We ran r2SCAN on Sc5Ni4Pd (P4/mmm) and found that its optical reflectivity R at 450 nm is 34 %, its optical reflectivity R at 550 nm is 32 %, its optical reflectivity R at 633 nm is 42 % and its optical reflectivity R at 650 nm is 45 %.
When MgRh2Ga3 (Cmmm) is calculated with r2SCAN, the optical reflectivity R at 450 nm is 29 %, the optical reflectivity R at 550 nm is 46 %, the optical reflectivity R at 633 nm is 58 % and the optical reflectivity R at 650 nm is 59 %.
We ran r2SCAN on Nb6MnGa (Pm-3) and found that its optical reflectivity R at 450 nm is 59 %, its optical reflectivity R at 550 nm is 62 %, its optical reflectivity R at 633 nm is 66 % and its optical reflectivity R at 650 nm is 66 %.
When Au4Ga3Sn (Pmm2) is calculated with r2SCAN, the optical reflectivity R at 450 nm is 78 %, the optical reflectivity R at 550 nm is 78 %, the optical reflectivity R at 633 nm is 78 % and the optical reflectivity R at 650 nm is 78 %.
We ran r2SCAN on LaAu2Ge2 (P4/nmm) and found that its optical reflectivity R at 450 nm is 54 %, its optical reflectivity R at 550 nm is 55 %, its optical reflectivity R at 633 nm is 54 % and its optical reflectivity R at 650 nm is 54 %.
We ran r2SCAN on Zr4ReZn3 (P4/mmm) and found that its optical reflectivity R at 450 nm is 52 %, its optical reflectivity R at 550 nm is 51 %, its optical reflectivity R at 633 nm is 52 % and its optical reflectivity R at 650 nm is 52 %.
When Zr2Ni2Cu2InAl (P-4m2) is calculated with r2SCAN, the optical reflectivity R at 450 nm is 45 %, the optical reflectivity R at 550 nm is 40 %, the optical reflectivity R at 633 nm is 45 % and the optical reflectivity R at 650 nm is 46 %.
We ran r2SCAN on Y5AlSe4 (I4/m) and found that its optical reflectivity R at 450 nm is 33 %, its optical reflectivity R at 550 nm is 34 %, its optical reflectivity R at 633 nm is 38 % and its optical reflectivity R at 650 nm is 39 %.